{"formula": "monoclinic ZrO₂", "case": "F substituting for O (F_O), charge 0, spin 1/2, on the O site with 3 Zr at a mean 2.09 Å, about C1 symmetry, nucleus: Zr with 7 O at 2.07 to 2.29 Å, 3.32 Å from the atom with the most spin", "xc": "PBEsol on HSE06 geometries", "remark": "hardly checked against measurements for such a metal; the orbital term is left out, and may be large; the isotropic part lacks core polarization", "axial ⁹¹Zr hyperfine coupling b (A∥ = a + 2b) [MHz]": -2.35}
{"formula": "ZrHfO₄", "sg": "Pc, #7", "case": "vacancy on the Hf sublattice (V_Hf), polar orthorhombic phase, Hf and Zr in alternate (001) planes, charge -1, spin 1/2, about C1 symmetry, nucleus: Zr with 7 O at 1.98 to 2.29 Å, 4.63 Å from the atom with the most spin", "xc": "r2SCAN on HSE06 geometries", "remark": "the state is in doubt; the isotropic part lacks core polarization; in a test radical the isotropic part was over 25% off the all-electron value", "axial ⁹¹Zr hyperfine coupling b (A∥ = a + 2b) [MHz]": -0.94}